Relaxed structures from a DFT study of interstitial H at the Sb core of the 30° Shockley partial in AlSb (F-43m)

They can include metastable forms and reference structures, such as a clean host or a free molecule. Learned potentials proposed many of the starting structures, and made any amorphous part.

The host after the guest has left (288 Al and 288 Sb atoms), relaxed in r2SCAN:
576
Lattice="23.3494 -21.4254 1.0394 22.1577 21.4254 -0.9375 0 0 17.4789" pbc="T T T"
Sb 13.639 10.282 -0.381
Al 31.292 11.198 -0.369
Al 13.659 7.598 -0.313
Sb 28.803 10.241 -0.261
Al 16.179 11.15 -0.254
Sb 18.749 6.685 -0.198
Sb 26.326 6.669 -0.183
Al 21.277 7.561 -0.172
Al 28.839 7.563 -0.249
Sb 21.244 10.237 -0.191
Al 23.768 11.121 -0.194
Sb 16.195 13.828 -0.231
Sb 23.764 13.798 -0.16
Al 18.734 14.705 -0.161
Al 26.282 14.69 -0.205
Sb 23.886 3.1 -0.086
Al 18.82 4.01 -0.122
Al 26.399 3.994 -0.118
Sb 18.8 17.38 -0.071
Sb 26.308 17.367 -0.122
Al 21.341 18.282 -0.052
Al 24.01 0.427 0.045
Al 16.455 0.457 0.019
Sb 13.948 -0.442 0.067
Al 14.08 -3.115 0.238
Sb 11.578 -4.015 0.348
Al 29.273 -3.127 0.26
Sb 31.917 -7.564 0.44
Al 11.631 -6.689 0.418
Sb 34.465 -3.911 0.42
Al 34.447 -6.613 0.535
Sb 9.11 -7.552 0.576
Al 6.643 -3.113 0.75
Al 37.024 -3.065 0.91
Al 4.317 0.507 1.007
Sb 6.753 -0.454 1.134
Sb 44.938 -0.464 1.146
Al 42.427 0.443 1.219
Sb 37.191 -0.406 1.366
Sb 4.659 3.155 1.359
Al 7.232 4.03 1.566
Al 37.588 4.08 1.611
Sb 7.267 6.703 1.59
Sb 37.63 6.742 1.643
Sb 35.083 3.253 1.8
Al 9.82 7.564 1.753
Al 32.592 7.638 1.78
Sb 32.566 10.306 1.786
Al 12.358 11.182 1.781
Sb 12.481 3.12 1.911
Sb 14.939 6.703 1.898
Sb 30.106 6.68 1.924
Sb 17.446 10.255 1.944
Al 27.54 11.117 1.934
Al 15.004 4.029 1.996
Al 30.17 4.001 1.998
Sb 22.541 6.665 2.02
Al 17.473 7.579 1.975
Al 25.061 7.552 2.003
Sb 25.024 10.227 1.987
Al 19.978 11.132 1.992
Sb 19.986 13.809 2.027
Sb 27.528 13.79 1.964
Al 22.514 14.698 2.037
Sb 32.741 -0.46 2.116
Sb 20.089 3.11 2.082
Sb 27.666 3.101 2.068
Al 22.612 3.99 2.087
Sb 22.566 17.375 2.129
Al 25.088 18.287 2.093
Sb 10.275 -0.46 2.151
Sb 25.312 -0.472 2.221
Sb 17.681 -0.444 2.248
Al 20.207 0.438 2.226
Al 27.821 0.428 2.182
Al 12.732 0.474 2.262
Sb 20.422 -18.303 2.395
Al 22.946 -17.405 2.369
Sb 15.328 -4.002 2.439
Sb 22.934 -4.027 2.373
Al 17.843 -3.116 2.374
Al 25.457 -3.144 2.387
Sb 23.011 -14.729 2.453
Al 17.983 -13.806 2.503
Al 25.541 -13.843 2.478
Sb 25.561 -11.164 2.501
Sb 17.986 -11.135 2.52
Al 20.504 -10.254 2.486
Sb 20.476 -7.581 2.457
Sb 28.081 -7.601 2.522
Al 15.4 -6.677 2.51
Al 22.999 -6.701 2.455
Sb 30.567 -4.02 2.488
Al 10.331 -3.114 2.544
Al 33.091 -3.082 2.535
Al 28.093 -10.279 2.572
Al 12.92 -10.223 2.626
Sb 12.877 -7.541 2.619
Al 30.61 -6.696 2.6
Al 35.052 0.716 2.612
Sb 33.181 -11.168 2.725
Sb 35.722 -7.549 2.752
Al 7.876 -6.731 2.815
Sb 7.872 -4.066 2.884
Al 38.271 -6.695 2.983
Sb 38.327 -4.017 3.068
Al 40.89 -3.142 3.16
Sb 3.12 -0.453 3.204
Al 0.616 0.449 3.294
Sb 41.163 -0.473 3.383
Al 8.086 0.44 3.384
Al 38.662 0.4 3.492
Sb 38.817 3.1 3.744
Sb 8.485 3.086 3.758
Al 36.369 7.63 3.833
Al 11.077 3.916 4.022
Al 33.877 4.179 3.989
Sb 11.086 6.62 3.969
Sb 33.837 6.819 3.966
Sb 13.619 10.251 3.991
Al 31.318 11.133 4.005
Al 13.621 7.557 4.058
Al 28.843 7.559 4.115
Sb 28.806 10.231 4.105
Al 16.159 11.137 4.117
Sb 16.173 13.82 4.142
Sb 16.277 3.115 4.21
Sb 31.437 3.101 4.167
Al 26.398 3.986 4.246
Sb 18.74 6.674 4.173
Sb 26.331 6.661 4.182
Al 21.269 7.554 4.199
Sb 21.238 10.229 4.178
Al 23.763 11.115 4.176
Sb 23.763 13.792 4.21
Al 18.713 14.697 4.213
Al 26.283 14.681 4.167
Al 31.526 0.405 4.326
Sb 23.887 3.096 4.277
Al 18.81 3.999 4.252
Sb 18.765 17.374 4.311
Sb 26.321 17.361 4.252
Al 21.3 18.275 4.324
Sb 21.526 -0.463 4.396
Sb 29.027 -0.47 4.411
Al 16.407 0.447 4.434
Al 24.037 0.424 4.388
Al 21.653 -3.134 4.54
Sb 13.875 -0.458 4.533
Sb 24.184 -18.299 4.557
Al 19.163 -17.404 4.597
Al 26.721 -17.392 4.585
Al 21.749 -13.835 4.645
Al 19.204 -6.691 4.633
Sb 19.137 -4.019 4.551
Sb 26.737 -4.042 4.597
Al 14.076 -3.127 4.638
Al 29.259 -3.132 4.637
Sb 19.228 -14.724 4.67
Sb 26.8 -14.718 4.678
Sb 21.763 -11.157 4.669
Al 24.29 -10.275 4.683
Al 16.721 -10.247 4.706
Sb 16.688 -7.577 4.675
Sb 24.268 -7.599 4.651
Al 26.797 -6.718 4.693
Al 29.34 -13.834 4.799
Sb 29.372 -11.152 4.782
Sb 14.207 -11.133 4.772
Sb 31.92 -7.561 4.811
Al 11.615 -6.648 4.822
Sb 11.547 -3.942 4.803
Sb 34.482 -3.909 4.784
Al 31.91 -10.254 4.885
Al 34.453 -6.614 4.901
Sb 9.138 -7.626 4.967
Al 6.678 -3.159 5.138
Al 35.113 0.721 5.225
Al 37.062 -3.098 5.254
Al 4.386 0.456 5.421
Sb 44.82 -0.467 5.546
Sb 6.872 -0.499 5.586
Al 42.322 0.448 5.629
Sb 37.428 -0.471 5.701
Sb 4.63 3.121 5.734
Al 7.185 3.992 5.91
Al 37.613 4.087 5.941
Sb 7.26 6.671 5.959
Sb 37.633 6.75 5.998
Sb 35.123 3.239 6.122
Al 9.808 7.541 6.12
Al 32.593 7.607 6.183
Sb 32.582 10.259 6.171
Al 12.348 11.171 6.151
Sb 12.405 3.051 6.279
Al 30.158 3.995 6.333
Sb 14.908 6.661 6.267
Sb 30.099 6.67 6.292
Al 17.448 7.551 6.342
Sb 17.428 10.231 6.309
Al 27.536 11.087 6.303
Sb 27.513 13.755 6.336
Sb 20.101 3.106 6.446
Sb 27.655 3.095 6.436
Al 14.958 3.978 6.361
Sb 22.541 6.659 6.386
Al 25.061 7.539 6.367
Sb 25.017 10.21 6.353
Al 19.962 11.112 6.359
Sb 19.971 13.789 6.39
Al 22.497 14.678 6.401
Sb 32.964 -0.396 6.471
Al 22.62 3.987 6.454
Sb 22.54 17.355 6.488
Al 25.062 18.253 6.452
Sb 17.777 -0.462 6.569
Sb 25.275 -0.479 6.603
Al 20.275 0.436 6.567
Al 27.774 0.422 6.578
Sb 22.925 -4.031 6.741
Al 17.883 -3.133 6.732
Sb 20.397 -18.3 6.776
Al 22.925 -17.399 6.753
Sb 23.001 -14.723 6.831
Sb 20.469 -7.582 6.824
Al 22.993 -6.704 6.824
Sb 15.382 -4.043 6.788
Al 25.447 -3.149 6.758
Al 12.664 0.424 6.786
Al 17.987 -13.803 6.864
Al 25.533 -13.836 6.866
Sb 25.56 -11.158 6.881
Sb 17.982 -11.132 6.886
Al 20.501 -10.255 6.853
Sb 12.927 -7.63 6.933
Sb 28.09 -7.595 6.899
Al 15.431 -6.715 6.869
Sb 30.591 -3.996 6.853
Al 33.122 -3.045 6.893
Al 12.942 -10.292 6.969
Al 28.096 -10.278 6.959
Al 30.62 -6.679 6.969
Sb 33.174 -11.188 7.094
Sb 35.71 -7.558 7.124
Al 7.874 -6.813 7.182
Al 10.369 -3.276 7.15
Sb 7.87 -4.157 7.264
Al 38.255 -6.699 7.363
Sb 38.294 -4.017 7.464
Al 40.849 -3.134 7.54
Sb 3.052 -0.485 7.532
Al 0.574 0.452 7.632
Sb 41.034 -0.456 7.801
Sb 10.369 -0.67 7.868
Al 7.984 0.442 7.922
Al 38.535 0.482 7.95
Sb 8.468 3.075 8.124
Sb 38.787 3.156 8.129
Al 36.371 7.607 8.206
Al 33.875 4.051 8.34
Sb 11.076 6.606 8.34
Sb 33.861 6.721 8.34
Al 11.082 3.902 8.414
Al 13.614 7.545 8.428
Sb 13.613 10.24 8.358
Al 31.312 11.08 8.369
Sb 31.399 3.126 8.528
Sb 18.74 6.672 8.536
Al 28.835 7.531 8.488
Sb 21.224 10.215 8.546
Sb 28.798 10.199 8.475
Al 16.155 11.122 8.485
Al 23.747 11.085 8.543
Sb 16.172 13.804 8.507
Al 26.242 14.613 8.535
Al 31.606 0.463 8.613
Sb 16.294 3.108 8.563
Sb 23.886 3.091 8.65
Al 18.818 4.001 8.61
Al 26.398 3.981 8.619
Sb 26.32 6.651 8.554
Al 21.268 7.544 8.564
Sb 23.725 13.753 8.578
Al 18.709 14.686 8.576
Sb 26.226 17.276 8.623
Sb 29.098 -0.461 8.746
Sb 18.758 17.363 8.665
Al 21.287 18.267 8.683
Sb 14.143 -0.503 8.826
Sb 21.512 -0.466 8.784
Al 24.019 0.419 8.775
Al 16.595 0.451 8.76
Sb 24.179 -18.303 8.931
Sb 19.141 -4.025 8.931
Al 21.655 -3.137 8.914
Al 19.15 -17.392 8.978
Al 26.725 -17.415 8.972
Sb 19.217 -14.713 9.044
Al 21.739 -13.826 9.02
Sb 21.758 -11.149 9.041
Sb 24.268 -7.592 9.021
Al 19.203 -6.698 9.009
Sb 26.742 -4.033 8.964
Al 14.162 -3.185 8.994
Al 29.269 -3.127 9
Sb 26.801 -14.739 9.055
Al 16.715 -10.262 9.081
Al 24.286 -10.269 9.058
Sb 16.688 -7.59 9.058
Al 26.799 -6.711 9.064
Al 29.35 -13.884 9.189
Sb 14.2 -11.15 9.156
Sb 29.375 -11.19 9.161
Sb 31.912 -7.57 9.181
Al 11.7 -6.902 9.179
Sb 11.738 -4.272 9.159
Sb 34.461 -3.913 9.159
Al 31.904 -10.265 9.253
Sb 9.163 -7.705 9.314
Al 34.443 -6.617 9.274
Al 6.587 -3.351 9.47
Al 37.02 -3.065 9.648
Al 4.141 0.429 9.799
Sb 6.516 -0.713 9.943
Sb 44.821 -0.476 9.892
Al 42.344 0.452 9.961
Sb 37.192 -0.404 10.101
Sb 4.637 3.069 10.119
Al 7.226 3.89 10.338
Al 37.582 4.084 10.353
Sb 7.272 6.596 10.36
Sb 37.622 6.747 10.386
Sb 35.077 3.255 10.544
Al 9.808 7.536 10.493
Al 32.595 7.607 10.533
Al 12.349 11.168 10.517
Sb 12.47 3.051 10.635
Sb 14.929 6.675 10.63
Sb 32.575 10.266 10.553
Al 14.994 3.996 10.718
Al 30.168 3.991 10.739
Sb 30.103 6.666 10.669
Al 25.058 7.533 10.74
Al 17.463 7.56 10.709
Sb 17.432 10.237 10.681
Sb 25.013 10.202 10.723
Al 19.964 11.113 10.729
Al 27.532 11.072 10.67
Sb 27.518 13.735 10.694
Sb 10.521 -0.741 10.81
Sb 20.097 3.106 10.814
Sb 27.662 3.096 10.81
Al 22.616 3.986 10.823
Sb 22.538 6.657 10.756
Sb 19.96 13.789 10.763
Al 22.484 14.668 10.771
Al 25.01 18.239 10.819
Sb 32.74 -0.459 10.858
Al 27.816 0.424 10.923
Sb 22.502 17.344 10.858
Sb 17.777 -0.459 10.991
Sb 25.306 -0.472 10.964
Al 12.896 0.408 10.969
Al 20.273 0.438 10.967
Sb 20.399 -18.297 11.143
Al 22.923 -17.394 11.124
Sb 22.93 -4.025 11.115
Al 17.895 -3.132 11.118
Al 25.453 -3.142 11.127
Sb 22.998 -14.72 11.2
Al 17.977 -13.805 11.244
Al 25.533 -13.845 11.237
Al 20.497 -10.254 11.227
Sb 20.471 -7.58 11.2
Al 22.994 -6.699 11.195
Sb 15.398 -4.045 11.194
Sb 30.563 -4.021 11.228
Sb 25.556 -11.166 11.251
Sb 17.978 -11.135 11.264
Al 28.094 -10.295 11.327
Sb 28.079 -7.611 11.268
Al 15.435 -6.719 11.256
Al 30.606 -6.699 11.34
Al 10.442 -3.372 11.286
Al 33.088 -3.083 11.275
Al 12.949 -10.32 11.377
Sb 12.944 -7.666 11.382
Al 35.053 0.716 11.356
Sb 33.17 -11.192 11.461
Sb 35.713 -7.56 11.49
Al 7.902 -6.902 11.519
Sb 7.947 -4.271 11.525
Al 38.262 -6.703 11.722
Sb 38.314 -4.023 11.809
Al 40.874 -3.145 11.906
Sb 2.895 -0.495 11.941
Sb 41.138 -0.476 12.145
Al 38.644 0.401 12.244
Sb 38.804 3.103 12.489
Sb 8.666 3.063 12.555
Al 36.372 7.618 12.595
Al 33.875 4.177 12.741
Sb 11.131 6.672 12.7
Sb 33.836 6.816 12.728
Sb 13.633 10.273 12.727
Al 9.062 0.428 12.828
Al 11.194 3.993 12.778
Al 13.659 7.588 12.793
Al 31.315 11.121 12.766
Sb 6.663 -0.666 12.879
Sb 16.294 3.12 12.938
Sb 31.434 3.101 12.913
Sb 18.745 6.676 12.908
Sb 26.329 6.659 12.925
Al 21.273 7.551 12.936
Al 28.842 7.552 12.859
Sb 21.234 10.224 12.915
Sb 28.803 10.222 12.851
Al 16.171 11.149 12.857
Al 23.758 11.101 12.912
Sb 16.176 13.828 12.883
Sb 23.747 13.773 12.94
Al 26.265 14.643 12.887
Sb 26.281 17.314 12.946
Sb 23.886 3.097 13.02
Al 18.821 4.003 12.983
Al 26.397 3.985 12.989
Al 18.715 14.698 12.956
Al 23.801 -20.958 13.072
Al 24.042 0.426 13.141
Al 31.522 0.404 13.069
Sb 18.76 17.373 13.055
Al 21.292 18.271 13.07
Sb 14.019 -0.472 13.228
Sb 21.535 -0.46 13.164
Sb 29.023 -0.47 13.154
Al 16.506 0.455 13.151
Sb 24.175 -18.299 13.304
Al 19.147 -17.399 13.344
Al 26.738 -17.429 13.344
Sb 19.15 -4.019 13.315
Sb 26.733 -4.038 13.337
Al 21.663 -3.131 13.291
Sb 19.218 -14.72 13.415
Sb 26.802 -14.749 13.424
Al 21.737 -13.829 13.391
Sb 21.755 -11.151 13.413
Al 24.281 -10.268 13.425
Sb 16.697 -7.582 13.442
Sb 24.262 -7.592 13.392
Al 19.21 -6.692 13.386
Al 26.793 -6.713 13.431
Al 14.126 -3.148 13.363
Al 29.257 -3.132 13.378
Sb 29.379 -11.2 13.527
Al 16.722 -10.252 13.46
Sb 31.917 -7.57 13.548
Sb 11.649 -4.107 13.516
Sb 34.479 -3.913 13.524
Al 29.357 -13.898 13.563
Sb 14.213 -11.149 13.556
Al 31.907 -10.266 13.622
Al 11.655 -6.773 13.551
Al 34.45 -6.618 13.64
Al 6.634 -3.271 13.611
Sb 9.139 -7.64 13.735
Al 37.06 -3.1 14
Al 4.396 0.453 13.962
Al 35.113 0.717 13.971
Sb 44.792 -0.474 14.327
Al 42.302 0.448 14.394
Sb 37.426 -0.474 14.456
Sb 4.728 3.083 14.461
Al 7.322 3.892 14.718
Al 37.61 4.085 14.693
Sb 7.303 6.601 14.722
Sb 37.634 6.747 14.758
Sb 35.122 3.234 14.869
Al 9.831 7.552 14.859
Al 32.588 7.629 14.94
Sb 32.574 10.288 14.944
Al 12.357 11.18 14.889
Sb 12.487 3.123 15.022
Sb 14.944 6.701 15.004
Sb 30.099 6.678 15.04
Sb 17.448 10.254 15.049
Al 27.545 11.119 15.042
Al 15.014 4.023 15.099
Al 30.157 4.002 15.078
Sb 22.546 6.669 15.128
Al 17.477 7.577 15.081
Al 25.066 7.554 15.109
Sb 25.027 10.229 15.094
Al 19.981 11.129 15.099
Sb 19.99 13.805 15.131
Sb 27.524 13.797 15.067
Al 22.518 14.692 15.139
Sb 10.183 -0.474 15.171
Sb 32.962 -0.398 15.211
Sb 20.099 3.114 15.188
Sb 27.654 3.1 15.18
Al 22.62 3.995 15.196
Sb 22.577 17.37 15.219
Al 25.107 18.266 15.176
Al 20.261 0.444 15.331
Al 27.774 0.426 15.324
Al 12.677 0.465 15.333
Sb 25.275 -0.474 15.355
Sb 17.757 -0.448 15.351
Sb 20.392 -18.299 15.516
Al 22.92 -17.398 15.495
Sb 22.926 -4.026 15.493
Al 17.876 -3.121 15.486
Al 25.448 -3.144 15.502
Sb 22.998 -14.722 15.57
Al 17.985 -13.801 15.614
Al 25.529 -13.835 15.596
Sb 25.559 -11.157 15.612
Sb 17.982 -11.131 15.64
Al 20.5 -10.251 15.601
Sb 20.47 -7.578 15.578
Sb 28.09 -7.593 15.629
Al 15.423 -6.696 15.624
Al 22.993 -6.699 15.569
Sb 15.371 -4.022 15.558
Sb 30.591 -3.998 15.591
Al 10.326 -3.131 15.62
Al 33.121 -3.046 15.633
Al 12.937 -10.271 15.744
Al 28.096 -10.276 15.681
Sb 12.918 -7.606 15.734
Al 30.621 -6.681 15.705
Sb 33.18 -11.179 15.83
Sb 35.714 -7.551 15.864
Al 7.847 -6.657 15.887
Sb 7.811 -3.949 15.91
Al 38.261 -6.694 16.106
Sb 38.302 -4.014 16.208
Sb 3.219 -0.477 16.209
Al 40.861 -3.135 16.291
Al 0.692 0.441 16.333
Sb 41.046 -0.459 16.571
Al 38.544 0.477 16.705
Sb 38.794 3.15 16.872
Sb 8.639 3.085 16.986
Al 36.369 7.624 16.959
Al 33.875 4.055 17.082
Sb 11.129 6.688 17.08
Sb 33.863 6.727 17.083
Al 11.168 4.009 17.159
Sb 16.293 3.128 17.316
Sb 31.4 3.129 17.27
Al 8.95 0.436 17.382
Al 31.608 0.465 17.353
Sb 21.497 -0.459 17.542
Sb 29.102 -0.46 17.486
Sb 24.213 -18.307 17.648
Al 19.155 -17.396 17.72
Al 26.755 -17.414 17.673
Sb 19.128 -4.013 17.685
Sb 26.747 -4.031 17.703
Al 21.646 -3.131 17.662
Sb 19.223 -14.718 17.786
Sb 26.813 -14.733 17.768
Al 21.743 -13.828 17.761
Sb 21.764 -11.151 17.781
Al 24.29 -10.268 17.792
Al 16.713 -10.247 17.829
Sb 16.679 -7.573 17.811
Sb 24.273 -7.591 17.759
Al 19.197 -6.688 17.757
Al 26.802 -6.708 17.796
Al 29.355 -13.853 17.893
Sb 29.377 -11.167 17.879
Sb 14.196 -11.128 17.921
Al 31.911 -10.257 17.989
